Calculated properties

PET-MAD-S 1.6 (machine-learned potential) gives SnGeP2 (space group I-42d) a heat of formation of 0.2 eV/atom.
vdW-DF-cx predicts that Bi8SeS5Te6 (space group Pm) (remark: doubtful: it includes the strain energy of another functional's geometry) has a heat of formation of -0.4 eV/atom.
SCAN+rVV10 predicts that GaInS2 (space group R-3m) has a heat of formation of -0.5 eV/atom.
MACE-MPA-0 (machine-learned potential) predicts that In2Ga2BAs5 (space group R3m) has a heat of formation of -0.1 eV/atom.
PET-OMAD-S (machine-learned potential) predicts that TaNb6VC4 (space group P3m1) has a heat of formation of -0.5 eV/atom.
DFT (LDA) gives Ti2FeIr2CuGa2 (space group I-4) (remark: doubtful: it includes the strain energy of another functional's geometry) a heat of formation of -0.6 eV/atom.
DFT (LDA) predicts that V2WO8 (space group P1) (remark: doubtful: it includes the strain energy of another functional's geometry) has a heat of formation of -2.5 eV/atom.
MS1 predicts that Sr2Au6In (space group Fm-3m) has a heat of formation of -0.5 eV/atom.
mBEEF gives FeGa2Al6 (space group P-62m) a heat of formation of -0.1 eV/atom.
MACE-MPA-0 (machine-learned potential) predicts that Sc3CuO (space group P4/mbm) has a heat of formation of -1.4 eV/atom.
DFT (LDA) predicts that Ba4YAsO8 (space group Cmmm) (remark: doubtful: it includes the strain energy of another functional's geometry) has a heat of formation of -2.9 eV/atom.
PET-OMat-S (machine-learned potential) predicts that Cs2InI5 (space group P4/mmm) has a heat of formation of -1.2 eV/atom.
DFT-HSE06 gives Ti2CoNi (space group I4/mmm) (remark: doubtful: it includes the strain energy of another functional's geometry) a heat of formation of 0.0 eV/atom.
SCAN gives MgSn3Se3Te (space group Pmm2) a heat of formation of -0.5 eV/atom.
DFT (LDA) predicts that SrIn (space group R-3m) (initial symmetry R-3m) (remark: doubtful: it includes the strain energy of another functional's geometry) has a heat of formation of -0.4 eV/atom.
DFT (LDA) predicts that Pb4GaTaO8 (space group Cmmm) (remark: doubtful: it includes the strain energy of another functional's geometry) has a heat of formation of -1.9 eV/atom.
OFR2 gives P2Se (space group P-3m1) (remark: doubtful: it includes the strain energy of another functional's geometry) a heat of formation of 0.1 eV/atom.
DFT-PBEsol gives CuSnBiSb (space group Pm) a heat of formation of 0.2 eV/atom.
DFT-PBEsol predicts that B6P3AsSb2 (space group P3m1) has a heat of formation of 0.0 eV/atom.
SCAN+rVV10 predicts that Sn7S5Se2 (space group C2/m) (remark: doubtful: it includes the strain energy of another functional's geometry) has a heat of formation of -0.4 eV/atom.
SevenNet-0 (machine-learned potential) predicts that MnRhNiAl (space group Pmmm) (remark: doubtful: it relaxed to a cell whose proportions differ from the given one's by over 8%) has a heat of formation of -0.5 eV/atom.
MACE-MPA-0 (machine-learned potential) predicts that V2MoTiN4 (space group P-6m2) has a heat of formation of -1.0 eV/atom.
DFT (LDA) predicts that Hf2S3 (space group C2/m) has a heat of formation of -1.8 eV/atom.
DFT-PBEsol predicts that Pb4Cd4S7Se (space group P3m1) has a heat of formation of -0.4 eV/atom.